DFT results

According to r2SCAN, CuSiF<sub>6</sub> [P-1, triclinic] has a calculated density of 3.938 g/cc, a nearest-neighbor distance averaged over all atoms of 1.723 angstrom, a lattice parameter a of 4.723 angstrom, a cell length b of 4.854 angstrom, a lattice parameter c of 5.030 angstrom and an average nearest-neighbor distance at the 6-coordinate Si site of 1.698 angstrom.
According to LC-ωPBE, Pb<sub>3</sub>SeTe<sub>2</sub> [I4/mmm, tetragonal] (under 3 GPa pressure) has a calculated bandgap of 4.53 eV.
According to LDA, Nb<sub>2</sub>TaAu<sub>2</sub> [I4/mmm, tetragonal] (at the lattice parameters of Nb<sub>2</sub>VAu<sub>2</sub>) has a DOS within ~0.2 eV of E<sub>F</sub> of 0.672 states/eV per atom.
According to r2SCAN, Ag2S [Cmcm] has an arithmetic mean of the Voigt and Reuss shear moduli of 9.38 GPa, a VRH-averaged elastic modulus E of 25.82 GPa, a Poisson's ratio (Hill) of 0.377, a longitudinal wave velocity of the polycrystalline aggregate of 2.658 km/s and a transverse elastic wave velocity in the polycrystal of 1.182 km/s.